First-principles data

r2SCAN molecular dynamics predicts that the recoil ejection of SiF from the surface of p(2×2)-reconstructed Si(100) slab (initially adsorbate-free, tilted dimers) with F added at a surface density of 6.8 nm⁻² (kick along the outward normal to the group SiF as a whole, which has 3 Si-Si bonds to the surface and whose Si lies 1.51 Å below the highest atom, 1.18 nm² cell at 0 K, one trajectory after a recoil of 8.498 eV) has a magnetic moment within the SiF's atomic spheres (at 9 fs) of 0.00 μB, a magnetic moment within the SiF's atomic spheres (at 18.84 fs) of 0.00 μB, a magnetic moment within the SiF's atomic spheres (at 30.67 fs) of 0.17 μB, a magnetic moment within the SiF's atomic spheres (at 45.37 fs) of 0.13 μB, a magnetic moment within the SiF's atomic spheres (at 61.06 fs) of 0.00 μB and a magnetic moment within the SiF's atomic spheres (at 80.8 fs) of 0.00 μB.

r2SCAN+rVV10//rev-vdW-DF2 predicts that the reaction CH3NCH2* → CH3NCH* + H* on Mo(321) (remark: the same calculation in rev-vdW-DF2 missed its lab check) has an activation barrier from the adsorbed reactant of 0.52 eV and an energy of the transition state relative to the gas-phase reactant of -2.42 eV.

r2SCAN ΔSCF on r2SCAN+rVV10 geometries predicts that an F atom (in C2F3O2; bonded to C; one of 2 alike) of reacted CF3COOH (split into C2F3O2 (on Zr) and H (on O)) on ZrO2(-111) (monoclinic, hydroxylated, bridging OH at 4.5 nm⁻²) (coverage 0.75 per nm²) (remark: not checked against measurements; other products may be lower) has a core-level F 1s binding-energy shift (relative to F bonded to C in gaseous CF3COOH) of -1.05 eV, an initial-state part of the F 1s shift (relative to F bonded to C in gaseous CF3COOH) of 0.02 eV and a final-state (screening) part of the F 1s shift (relative to F bonded to C in gaseous CF3COOH) of -1.07 eV.

B3LYP-D4/C-PCM gives H3PO4-assisted hydrolysis of the Si–N bond in the SiCN cluster model Si(OH)3-NHCH3 in aqueous solution (3 further explicit waters, etchant at 1 mol/L, associative path) (remark: this method missed its lab check; ωB97M-V's Si-N barriers are far below those from measured etch rates) a Gibbs energy rise at 25 °C (between the two points that set ωB97M-V's barrier) of 31.9 kJ/mol.

r2SCAN+rVV10 gives H2O2 on a chlorinated rutile TiO2(110) slab with 2.6 terminal and 2.6 bridging Cl per square nanometre (coverage 0.87 per nm², intact) (remark: at best metastable, as a reacted form is lower in r2SCAN+rVV10) a deformation energy of the surface of 0.28 eV, a deformation energy of the adsorbate of 0.03 eV, an interaction energy of the deformed adsorbate and surface of -1.65 eV, a nonlocal dispersion term of the adsorption energy of -0.26 eV, a zero-point energy change on adsorption of 0.08 eV and a highest harmonic wavenumber of the adsorbate of 3536 cm-1.

rev-vdW-DF2//r2SCAN+rVV10 predicts that the reaction Cl* + H* → HCl(g) (recombinative desorption) at neighbouring atoms of two dimers in one row (Ge-Cl and Ge-H) on otherwise clean Ge(001)-2×1 with one C atom as the first atom's dimer partner (2.56 nm² cell) (remark: r2SCAN+rVV10 missed its lab check on barriers) has a reverse barrier (from the adsorbed products) of 0.21 eV.

HSE06 on r2SCAN geometries gives an In atom (neighbours O at 2.07, 2.08, 2.12, 2.20 and 2.21 Å; nearest metal Zn at 2.89 Å; 4.27 Å from the defect) at interstitial H (charge 0; as H on metal; nearest metals Zn at 1.7 Å, Zn at 1.7 Å, In at 2.8 Å, Zn at 3.0 Å and In at 3.0 Å) in amorphous indium-zinc oxide (1:5 In:Zn) (remark: a learned potential made the glass; the structure isn't a minimum in HSE06; this form is never the stable one in HSE06) a net s spin on the atom (in its PAW sphere) of -0.002 electrons, a net p spin on the atom (in its PAW sphere) of 0.001 electrons and a net d spin on the atom (in its PAW sphere) of 0.002 electrons.

rev-vdW-DF2 gives the reaction W(CH3)5* → W(CH3)4* + CH3* on Si-terminated tetragonal WSi2(112) (remark: further bonds break past the saddle) a W-C distance in the transition state (breaking bond) of 2.90 Å, a magnitude of the transition state's imaginary frequency (rigid slab) of 86 cm-1, a net Bader charge on the adsorbate in the transition state of -0.88 e and a zero-point correction to the forward barrier of -0.03 eV.